TiCoRhSn in F-43m, No. 216 by r2SCAN -> net magnetization 0.50 μB/atom
La2FeCo in R3m by r2SCAN+rVV10 -> net magnetization 0.84 μB/atom
La3OsO8 in P-1, No. 2 by r2SCAN -> net magnetization 0.00 μB/atom
Mn3Ni5 in Cmmm, No. 65 by r2SCAN -> net magnetization 0.74 μB/atom
V3Pd7 in C2/m, No. 12 by r2SCAN -> net magnetization 0.00 μB/atom
double perovskite Bi2NiMnO6 in P21/c, No. 14 by r2SCAN+U -> net magnetization 0.50 μB/atom [observed: Bi2NiMnO6 (C2): saturation moment per atom = 0.4 μB (bulk)]
ScZr3Mn8 in Cm by r2SCAN -> net magnetization 0.39 μB/atom
Hf2MnAg in P4/mmm, No. 123 by r2SCAN -> net magnetization 0.00 μB/atom
Na2BiNpSe4 in P2/m by r2SCAN+rVV10 -> net magnetization 0.00 μB/atom
TiTaFe2 in P4/mmm, No. 123 by r2SCAN -> net magnetization 0.27 μB/atom
AuGa2Cl8 in C2/m, No. 12 by r2SCAN+rVV10 -> net magnetization 0.00 μB/atom
NiCo8S8 in Fm-3m by r2SCAN -> net magnetization 0.00 μB/atom
Li3MnTi2Se6 in P-1 by r2SCAN -> net magnetization 0.00 μB/atom
NbV2Ga in P4/mmm by r2SCAN -> net magnetization 0.00 μB/atom
Gd4N2Se3 in C2/m by r2SCAN -> net magnetization 0.00 μB/atom
FeNi6Pt in P-6m2, No. 187 by r2SCAN -> net magnetization 1.00 μB/atom